LiBa5Nb4O15 (R-3m), N substituting for O (site 1 of 3), 1 in 15 by r²SCAN -> density of states within about 0.4 eV of the Fermi energy 0.000 states/eV per atom
Rh2CuSi (Fm-3m), Pd at the Rh position, on 1 of 16 sublattice sites by SG4 -> density of states within about 0.4 eV of the Fermi energy 0.408 states/eV per atom